First-principles data

formula & symmetry & system & method & r²SCAN adsorption energy E$_{ads}$ of molecularly adsorbed NH$_{3}$ [eV] \\
\hline
Er4Ni3Si & Pmm2 & (001) surface & r2SCAN meta-GGA & -0.84 \\